First-principles data

Q: What does rVV10+SOC give for Sc₆AlGaN₂ (space group Fm3̄m, no. 225)?
A: The mean density of states in a window of roughly ±0.2 eV centred on EF is 0.486 states/eV per atom.